Task: estimate the HSE06 result for Ba2Co3MnSb4 [C222] (remark: doubtful: it includes the strain energy of another functional's geometry).
Answer: mixing enthalpy with respect to I4/mmm BaCo2Sb2 and I4/mmm BaMn2Sb2 24.30 meV atom⁻¹